bare monoclinic HfO2(001), Cl atom (bonded to Hf, and to Hf of the surface; one of 2 alike) of intact adsorbed HfCl4, coverage 0.95 per nm² by r2SCAN on r2SCAN+rVV10 geometries (remark: the surface is metastable, as it has a lower form; partly dissociated, with a bond stretched by over 18%; a bond of the surface opens) => Bader atomic charge q(Cl) in the electronic ground state -0.64 e, Bader charge on Cl in the core-hole state, including the charge of the hole 0.06 e, core-hole-induced increase in the adsorbate's Bader electron count (overestimates CT) 0.21, spread of the Cl 2p3/2 initial-state shifts across like atoms (highest minus lowest) 0.19 eV
bare TiN(100) surface, Cl atom (bonded to Si, and to Ti of the surface; Cl-Si 2.17 Å, Cl-surface Ti 2.71 Å) of intact adsorbed SiMeCl3, adsorbate coverage of 0.86 per nm² by r2SCAN on r2SCAN+rVV10 geometries (remark: at best metastable, as a reacted form is lower) => Bader atomic charge q(Cl) in the electronic ground state -0.75 e, Bader charge on Cl in the core-hole state, including the charge of the hole -0.11 e, core-hole-induced increase in the adsorbate's Bader electron count (overestimates CT) 0.62
(101) facet of SiO2 in the α-cristobalite phase capped with 4.9 OCH3 per nm², Cl atom (bonded to C of the surface) of reacted SiCl4 (split into Cl3Si (on O) and CH3Cl (with CH3 from the slab, with no bond to the surface)), adsorbate coverage of 0.61 per nm² by r2SCAN on r2SCAN+rVV10 geometries (remark: other products may be lower) => Bader atomic charge q(Cl) in the electronic ground state -0.31 e, Bader charge on Cl in the core-hole state, including the charge of the hole 0.27 e, core-hole-induced increase in the adsorbate's Bader electron count (overestimates CT) 0.42
bare GaAs(110) surface, Cl atom (bonded to Zr; one of 2 alike) of intact adsorbed ZrCl4, adsorbate coverage of 0.74 per nm² by r2SCAN on r2SCAN+rVV10 geometries => Bader atomic charge q(Cl) in the electronic ground state -0.57 e, Bader charge on Cl in the core-hole state, including the charge of the hole 0.08 e, core-hole-induced increase in the adsorbate's Bader electron count (overestimates CT) 0.31
OH-terminated m-ZrO2(-111) (4.5 bridging OH nm⁻²), Cl atom (bonded to Si, and to Zr of the surface; accepting an H bond from O) of intact adsorbed Si2Cl6, adsorbate coverage of 0.75 per nm² by r2SCAN on r2SCAN+rVV10 geometries (remark: partly dissociated, with a bond stretched by over 18%; a bond of the surface opens) => Bader atomic charge q(Cl) in the electronic ground state -0.76 e, Bader charge on Cl in the core-hole state, including the charge of the hole -0.03 e, core-hole-induced increase in the adsorbate's Bader electron count (overestimates CT) 0.16
Ge(100)-(2×1), with one OH and one H on each dimer, and every OH on the same side of the row, Cl atom (in Cl3Ti; bonded to Ti; one of 3 alike) of the adsorbed product of the step O-H* + TiCl4 → O-TiCl3* + HCl, coverage 0.78 per nm² by r2SCAN on r2SCAN+rVV10 geometries (remark: the product may have lower forms) => Bader atomic charge q(Cl) in the electronic ground state -0.55 e, Bader charge on Cl in the core-hole state, including the charge of the hole 0.08 e, core-hole-induced increase in the adsorbate's Bader electron count (overestimates CT) 0.22, spread of the Cl 2p3/2 initial-state shifts across like atoms (highest minus lowest) 0.31 eV
V2AlC (space group P6_3/mmc), Cl bound to the Al vacancy, nearest neighbors of Cl: 3 V by DFT (r2SCAN) => partial charge on chlorine from Bader analysis -0.91 e, V_Bader(Cl) 17.6 Å³